Simulation summary

At the r²SCAN level, SnAlPt5 (P4/mmm, tetragonal) shows a ħω_p of 4.36 eV, an RMS Fermi velocity of 5.31 ×10⁵ m/s, a product of resistivity and mean free path of 16.5 ×10⁻¹⁶ Ω m², a minimum plasma frequency of 4.08 eV, a maximum plasma energy ħω_p of 4.50 eV and a product of bulk resistivity and mean free path (ρ0λ) along the optimal axis of 14.6 ×10⁻¹⁶ Ω m². At the r²SCAN level, Fe4Co8Ga3Si (R-3m) shows a ħω_p of 5.54 eV, an RMS Fermi velocity of 7.49 ×10⁵ m/s, a product of resistivity and mean free path of 13.4 ×10⁻¹⁶ Ω m², a minimum plasma frequency of 5.25 eV, a maximum plasma energy ħω_p of 5.67 eV and a product of bulk resistivity and mean free path (ρ0λ) along the optimal axis of 12.6 ×10⁻¹⁶ Ω m². According to r²SCAN, Ca3Pd5Ga2 (P4/mbm) has a ħω_p of 4.62 eV, an RMS Fermi velocity of 7.37 ×10⁵ m/s, a product of resistivity and mean free path of 17.9 ×10⁻¹⁶ Ω m², a minimum plasma frequency of 3.05 eV, a maximum plasma energy ħω_p of 6.74 eV and a product of bulk resistivity and mean free path (ρ0λ) along the optimal axis of 9.09 ×10⁻¹⁶ Ω m². At the r²SCAN level, SnCuV2 (P4/mmm, tetragonal) shows a ħω_p of 3.75 eV, an RMS Fermi velocity of 4.66 ×10⁵ m/s, a product of resistivity and mean free path of 17.2 ×10⁻¹⁶ Ω m², a minimum plasma frequency of 3.48 eV, a maximum plasma energy ħω_p of 4.25 eV and a product of bulk resistivity and mean free path (ρ0λ) along the optimal axis of 13.5 ×10⁻¹⁶ Ω m². At the r²SCAN level, Mg3Rh13 (Amm2) shows a ħω_p of 2.94 eV, an RMS Fermi velocity of 2.06 ×10⁵ m/s, a product of resistivity and mean free path of 13.4 ×10⁻¹⁶ Ω m², a minimum plasma frequency of 2.37 eV, a maximum plasma energy ħω_p of 3.73 eV and a product of bulk resistivity and mean free path (ρ0λ) along the optimal axis of 8.81 ×10⁻¹⁶ Ω m². According to r²SCAN, GaHf4C2Se (P-6m2, hexagonal) has a ħω_p of 3.39 eV, an RMS Fermi velocity of 6.35 ×10⁵ m/s, a product of resistivity and mean free path of 27.5 ×10⁻¹⁶ Ω m², a minimum plasma frequency of 2.22 eV, a maximum plasma energy ħω_p of 3.85 eV and a product of bulk resistivity and mean free path (ρ0λ) along the optimal axis of 21.9 ×10⁻¹⁶ Ω m². At the r²SCAN level, InZnMgY (F-43m, cubic) shows a ħω_p of 4.21 eV, an RMS Fermi velocity of 7.78 ×10⁵ m/s and a product of resistivity and mean free path of 22.6 ×10⁻¹⁶ Ω m². At the r²SCAN level, TiMg4Sc5 (P4/mmm, tetragonal) shows a ħω_p of 3.03 eV, an RMS Fermi velocity of 3.26 ×10⁵ m/s, a product of resistivity and mean free path of 19.1 ×10⁻¹⁶ Ω m², a minimum plasma frequency of 1.24 eV, a maximum plasma energy ħω_p of 3.61 eV and a product of bulk resistivity and mean free path (ρ0λ) along the optimal axis of 13.6 ×10⁻¹⁶ Ω m². At the r²SCAN level, MnLiH3 (Pmmn, orthorhombic) shows a ħω_p of 2.00 eV, an RMS Fermi velocity of 2.63 ×10⁵ m/s, a product of resistivity and mean free path of 40.2 ×10⁻¹⁶ Ω m², a minimum plasma frequency of 1.00 eV, a maximum plasma energy ħω_p of 2.71 eV and a product of bulk resistivity and mean free path (ρ0λ) along the optimal axis of 24.9 ×10⁻¹⁶ Ω m². According to r²SCAN, IrRh2Se6 (C2/m, monoclinic) has a ħω_p of 1.93 eV, an RMS Fermi velocity of 3.66 ×10⁵ m/s, a product of resistivity and mean free path of 51.1 ×10⁻¹⁶ Ω m², a minimum plasma frequency of 1.16 eV, a maximum plasma energy ħω_p of 2.36 eV and a product of bulk resistivity and mean free path (ρ0λ) along the optimal axis of 34.7 ×10⁻¹⁶ Ω m². According to r²SCAN, InZn2Ca8 (Imm2, orthorhombic) has a ħω_p of 1.78 eV, an RMS Fermi velocity of 2.55 ×10⁵ m/s, a product of resistivity and mean free path of 44.8 ×10⁻¹⁶ Ω m², a minimum plasma frequency of 1.70 eV, a maximum plasma energy ħω_p of 1.86 eV and a product of bulk resistivity and mean free path (ρ0λ) along the optimal axis of 41.6 ×10⁻¹⁶ Ω m². According to r²SCAN, Sc3Zr3TiN8 (R-3m) has a ħω_p of 3.68 eV, an RMS Fermi velocity of 7.19 ×10⁵ m/s, a product of resistivity and mean free path of 26.0 ×10⁻¹⁶ Ω m², a minimum plasma frequency of 3.68 eV, a maximum plasma energy ħω_p of 3.70 eV and a product of bulk resistivity and mean free path (ρ0λ) along the optimal axis of 25.6 ×10⁻¹⁶ Ω m².